Computed values

We ran rVV10 on C6Cl4O2 [P21/c] (+1.5% biaxial strain in the (001) plane) and found that its calculated Eg is 1.27 eV. When iron cobalt nickel germanide (Fe2CoNiGe8) [Immm] is calculated with DFT (r2SCAN), the magnetic moment is 0.12 Bohr magnetons per atom.